Computed values

DFT (LDA) run on MnS (space group P63/mmc), at 15 GPa finished: mean density of states in a window of roughly ±0.2 eV centred on EF = 0.358 states/eV per atom, Fermi velocity averaged over the Fermi surface = 2.734 10⁵ m/s, largest local magnetic moment (spin contribution) = 2.767 μ_B [experiment: MnS (α, Fm-3m) at ambient pressure: ordered moment 5 μB (for Mn, low temperature, neutron diffraction)]
DFT-PBE run on AlB2-type magnesium diboride, at a pressure of 3 GPa finished: (ρλ)_ab = 8.356 10⁻¹⁶ Ω m², c-axis resistivity–mean free path product = 10.30 10⁻¹⁶ Ω m²
r²SCAN+D3(BJ) run on W2Mo2Se7Te (space group Pm) finished: length of lattice vector a = 5.762 Å, lattice parameter b = 3.331 Å, lattice parameter c = 13.22 Å, D_calc = 8.112 g/cm3, average nearest-neighbor distance = 2.542 Å, interaxial angle β in the conventional cell = 90.02 deg
PET-OMat-S (machine-learned potential) run on rhombohedral manganese(II) selenide (space group No. 166), at a pressure of 2 GPa finished: highest Γ-point phonon frequency of the simulation cell = 173.8 cm^-1
DFT (LDA) run on Ga4InP4As (space group R3m) finished: calculated bandgap = 0.85 eV
DFT-PBEsol run on hexagonal Na2AgSn (space group No. 194), uniaxial [0001] strain of +1.5% finished: mean density of states in a window of roughly ±0.2 eV centred on EF = 0.550 states/eV per atom
DFT-PBEsol run on fcc copper finished: mean density of states in a window of roughly ±0.2 eV centred on EF = 0.296 states/eV per atom, Fermi velocity averaged over the Fermi surface = 10.98 10⁵ m/s, modulus of rigidity (Hill average) = 58.92 GPa, isotropic Young's modulus in the Voigt–Reuss–Hill (VRH) scheme = 158.1 GPa, second-order elastic constant C11 = 206.1 GPa, second-order elastic constant C12 = 146.0 GPa [experiment: shear modulus 48.3 GPa (fcc), Young's modulus 117 GPa (fcc), C11 176.2 GPa (single crystal, extrapolated to 0 K), C12 121.4 GPa (cubic, single crystal, 298 K)]
DFT-PBEsol run on monoclinic BiFeTa2O8 (space group No. 8), uniaxial [010] strain of -1% finished: volume = 12.6 Å3/atom